{"formula": "BaBS3", "sg": "P1, no. 1", "case": "La substituting for Ba (10-fold site), 1 in 6", "xc": "HSE", "theoretical largest spacing between adjacent energy levels near the Fermi level [eV]": 2.358, "theoretical HOMO-LUMO energy gap ΔEHL [eV]": 0.000}